{"formula": "zincblende indium(III) phosphide", "sg": "F4̄3m, No. 216", "case": "Ge_In–V_In, in the most stable geometry along its diffusion pathway", "xc": "PBEsol", "remark": "the same calculation in r2SCAN missed its lab check", "lowest principal value of the elastic dipole (positive if it expands the crystal) (charge -2, Fermi level at the valence band top) [eV]": -16.8, "middle principal value of the elastic dipole (positive if it expands the crystal) (charge -2, Fermi level at the valence band top) [eV]": -16.5, "highest principal value of the elastic dipole (positive if it expands the crystal) (charge -2, Fermi level at the valence band top) [eV]": -14.5}
{"formula": "beta-Si3N4", "sg": "P63/m", "case": "C on Si's site, in its lowest form at each charge", "xc": "DD-r2SCAN", "remark": "not checked against measurements", "lowest principal value of the elastic dipole (positive if it expands the crystal) (charge 0) [eV]": -19.5, "middle principal value of the elastic dipole (positive if it expands the crystal) (charge 0) [eV]": -19.2, "highest principal value of the elastic dipole (positive if it expands the crystal) (charge 0) [eV]": -17.1}
{"formula": "β-gallium(III) oxide", "case": "C_O–V_O, lowest-energy configuration for each charge state", "xc": "r2SCAN", "remark": "not checked against measurements", "lowest principal value of the elastic dipole (positive if it expands the crystal) (charge +2, Fermi level at the valence band top) [eV]": -1.0, "middle principal value of the elastic dipole (positive if it expands the crystal) (charge +2, Fermi level at the valence band top) [eV]": 9.1, "highest principal value of the elastic dipole (positive if it expands the crystal) (charge +2, Fermi level at the valence band top) [eV]": 14.1}
{"formula": "wurtzite AlN", "sg": "P63mc", "case": "interstitial H next to interstitial N, in its lowest form at each charge", "xc": "r2SCAN", "remark": "not checked against measurements", "lowest principal value of the elastic dipole (positive if it expands the crystal) (charge -2, Fermi level at the valence band top) [eV]": 4.0, "middle principal value of the elastic dipole (positive if it expands the crystal) (charge -2, Fermi level at the valence band top) [eV]": 25.0, "highest principal value of the elastic dipole (positive if it expands the crystal) (charge -2, Fermi level at the valence band top) [eV]": 25.1}
{"formula": "monoclinic IGZO", "sg": "P2/m, No. 10", "case": "Li_Zn–N_O, chemically ordered cations, lowest-energy relaxed structure in each charge state", "xc": "HSE06", "remark": "the supercell may bias an open shell's anisotropy; not checked against measurements", "lowest principal value of the elastic dipole (positive if it expands the crystal) (charge -1, Fermi level at the valence band top) [eV]": -2.9, "middle principal value of the elastic dipole (positive if it expands the crystal) (charge -1, Fermi level at the valence band top) [eV]": 0.1, "highest principal value of the elastic dipole (positive if it expands the crystal) (charge -1, Fermi level at the valence band top) [eV]": 1.7}
{"formula": "α-aluminum oxide", "case": "F_O–V_O, in the most stable geometry along its diffusion pathway", "xc": "r2SCAN", "remark": "a rival form or path lies close; a doubtful electronic state; not checked against measurements", "lowest principal value of the elastic dipole (positive if it expands the crystal) (charge +1, Fermi level at the valence band top) [eV]": -5.0, "middle principal value of the elastic dipole (positive if it expands the crystal) (charge +1, Fermi level at the valence band top) [eV]": -1.8, "highest principal value of the elastic dipole (positive if it expands the crystal) (charge +1, Fermi level at the valence band top) [eV]": 5.9}
{"formula": "diamond (carbon)", "case": "Mg_C defect, lowest-energy configuration for each charge state", "xc": "HSE06", "lowest principal value of the elastic dipole (positive if it expands the crystal) (charge 0) [eV]": 28.1, "middle principal value of the elastic dipole (positive if it expands the crystal) (charge 0) [eV]": 29.3, "highest principal value of the elastic dipole (positive if it expands the crystal) (charge 0) [eV]": 35.9}
{"formula": "3C-silicon carbide", "sg": "F4̄3m, No. 216", "case": "Asᵢ defect, in the most stable geometry along its diffusion pathway", "xc": "r2SCAN", "remark": "a rival form or path lies close; not checked against measurements", "lowest principal value of the elastic dipole (positive if it expands the crystal) (charge +1, Fermi level at the valence band top) [eV]": 32.6, "middle principal value of the elastic dipole (positive if it expands the crystal) (charge +1, Fermi level at the valence band top) [eV]": 35.5, "highest principal value of the elastic dipole (positive if it expands the crystal) (charge +1, Fermi level at the valence band top) [eV]": 50.9}
{"formula": "monoclinic hafnia", "case": "Br_O defect, lowest-energy configuration for each charge state", "xc": "HSE06", "remark": "not checked against measurements", "lowest principal value of the elastic dipole (positive if it expands the crystal) (charge +3, Fermi level at the valence band top) [eV]": 13.2, "middle principal value of the elastic dipole (positive if it expands the crystal) (charge +3, Fermi level at the valence band top) [eV]": 15.8, "highest principal value of the elastic dipole (positive if it expands the crystal) (charge +3, Fermi level at the valence band top) [eV]": 23.9}
{"formula": "low quartz (silicon dioxide)", "case": "Pb_Si defect, lowest-energy configuration for each charge state", "xc": "DD-r2SCAN", "remark": "a doubtful state; not checked against measurements", "lowest principal value of the elastic dipole (positive if it expands the crystal) (charge -2, Fermi level at the valence band top) [eV]": 0.0, "middle principal value of the elastic dipole (positive if it expands the crystal) (charge -2, Fermi level at the valence band top) [eV]": 5.7, "highest principal value of the elastic dipole (positive if it expands the crystal) (charge -2, Fermi level at the valence band top) [eV]": 14.0}
{"formula": "khatyrkite (copper dialuminide)", "case": "Ti_Cu defect", "xc": "r2SCAN", "remark": "not checked against measurements", "lowest principal value of the elastic dipole (positive if it expands the crystal) [eV]": 8.0, "middle principal value of the elastic dipole (positive if it expands the crystal) [eV]": 8.0, "highest principal value of the elastic dipole (positive if it expands the crystal) [eV]": 8.3}
{"formula": "HfZrO4", "sg": "Pc", "case": "Al on Zr's site, an ordered alloy, in its lowest form at each charge", "xc": "r2SCAN", "remark": "not checked against measurements", "lowest principal value of the elastic dipole (positive if it expands the crystal) (charge -1, Fermi level at the valence band top) [eV]": -8.4, "middle principal value of the elastic dipole (positive if it expands the crystal) (charge -1, Fermi level at the valence band top) [eV]": -6.2, "highest principal value of the elastic dipole (positive if it expands the crystal) (charge -1, Fermi level at the valence band top) [eV]": 4.0}
{"formula": "L12 Al3Sc", "sg": "Pm-3m", "case": "Si on Al's site", "xc": "PBEsol", "remark": "not checked against measurements", "lowest principal value of the elastic dipole (positive if it expands the crystal) [eV]": -2.6, "middle principal value of the elastic dipole (positive if it expands the crystal) [eV]": -2.6, "highest principal value of the elastic dipole (positive if it expands the crystal) [eV]": -1.2}
{"formula": "diamond cubic Si", "sg": "Fd-3m", "case": "B on Si's site next to Ga on Si's site, in its lowest form at each charge", "xc": "DD-r2SCAN", "remark": "the spin is unsure", "lowest principal value of the elastic dipole (positive if it expands the crystal) (charge 0) [eV]": -8.8, "middle principal value of the elastic dipole (positive if it expands the crystal) (charge 0) [eV]": -2.8, "highest principal value of the elastic dipole (positive if it expands the crystal) (charge 0) [eV]": -2.8}
{"formula": "MnP-type nickel monosilicide", "case": "Zn_Ni defect", "xc": "RPBE", "remark": "not checked against measurements", "lowest principal value of the elastic dipole (positive if it expands the crystal) [eV]": 4.1, "middle principal value of the elastic dipole (positive if it expands the crystal) [eV]": 6.9, "highest principal value of the elastic dipole (positive if it expands the crystal) [eV]": 8.1}
{"formula": "rutile stannic oxide", "case": "F_O–V_O, lowest-energy configuration for each charge state", "xc": "HSE06", "remark": "not checked against measurements", "lowest principal value of the elastic dipole (positive if it expands the crystal) (charge +1, Fermi level at the valence band top) [eV]": -3.8, "middle principal value of the elastic dipole (positive if it expands the crystal) (charge +1, Fermi level at the valence band top) [eV]": 0.1, "highest principal value of the elastic dipole (positive if it expands the crystal) (charge +1, Fermi level at the valence band top) [eV]": 10.9}